Computed values

Q: What does DFT-PBE give for Fe$_2$WB$_2$ (Pmc2$_1$, no. 26)?
A: The formation energy is -0.33 eV/atom.

Q: What does DFT-r2SCAN give for MnCuO$_3$ (R3c, no. 161)?
A: The formation energy is -1.42 eV/atom.

Task: estimate the r2SCAN+rVV10 result for CdMgS$_2$ (Cmmm, no. 65).
Answer: formation energy -1.17 eV/atom

Task: estimate the DFT-r2SCAN result for AlAuMnLi (F$\bar{4}$3m, no. 216).
Answer: formation energy -0.44 eV/atom

Q: What does r2SCAN+D3 give for H$_5$P$_2$O$_2$Cl$_5$ (P1, no. 1)?
A: The formation energy is -0.86 eV/atom.

Q: What does DFT-r2SCAN give for AlCu$_2$HfY (P4$_2$/mnm, no. 136) (non-spin-polarized)?
A: The formation energy is -0.30 eV/atom.

Task: estimate the DFT-r2SCAN result for RuHf$_6$Sb$_2$ (P$\bar{6}$2m, no. 189).
Answer: formation energy -0.55 eV/atom

Q: What does DFT-PBE give for L10 MnRh (P4/mmm)?
A: The formation energy is -0.24 eV/atom.

Q: What does DFT-r2SCAN give for Sn$_3$MgYb$_3$Li$_2$ (P$\bar{6}$m2, no. 187)?
A: The formation energy is -0.62 eV/atom.

Q: What does r2SCAN+rVV10 give for AlInSe$_2$ (I4/mcm, no. 140)?
A: The formation energy is -0.78 eV/atom.

Task: estimate the DFT-r2SCAN result for RhSr$_2$BaO$_5$ (Immm, no. 71).
Answer: formation energy -2.38 eV/atom

Q: What does r2SCAN+U give for FeO (iron(II) oxide) (P4$_2$/m, no. 84)?
A: The formation energy is -1.29 eV/atom.
As measured, FeO (Fm-3m) has a formation enthalpy of -271.9 kJ/mol (298 K).

Q: What does DFT-r2SCAN give for Ta$_2$BaCsS$_6$ (P2$_1$/m, no. 11)?
A: The formation energy is -1.59 eV/atom.

Q: What does r2SCAN+rVV10 give for HgAu2SnSe4 (I-4)?
A: The formation energy is -0.20 eV/atom.

Task: estimate the DFT-r2SCAN result for LiDySe2 (R-3m).
Answer: formation energy -1.96 eV/atom

Task: estimate the DFT-r2SCAN result for Hg$_6$MgK (P4/mmm, no. 123).
Answer: formation energy -0.14 eV/atom

Q: What does r2SCAN+U+rVV10 give for CrInF$_5$ (C2/c, no. 15)?
A: The formation energy is -2.72 eV/atom.

Task: estimate the DFT-r2SCAN result for Ir$_3$Mn (Pm$\bar{3}$m, no. 221).
Answer: formation energy -0.22 eV/atom

Q: What does r2SCAN+U give for Fe$_2$NiLiO$_4$ (P1, no. 1)?
A: The formation energy is -1.62 eV/atom.

Q: What does DFT-r2SCAN give for AlNiYB (Cmcm, no. 63)?
A: The formation energy is -0.53 eV/atom.

Q: What does DFT-r2SCAN give for TaTiLuB$_6$ (P6mm, no. 183) (non-spin-polarized)?
A: The formation energy is -0.92 eV/atom.

Q: What does DFT-HSE06 give for LuRbF$_4$ (Cmcm, no. 63)?
A: The formation energy is -3.79 eV/atom.

Task: estimate the DFT-r2SCAN result for AlNi$_4$Mn (Cmcm, no. 63).
Answer: formation energy -0.35 eV/atom

Task: estimate the DFT-PBE result for Th2S3-type titanium(III) oxide.
Answer: formation energy -2.86 eV/atom
Measurements on Ti2O3 (R-3c) find a formation enthalpy of -1520.8 kJ/mol (298 K).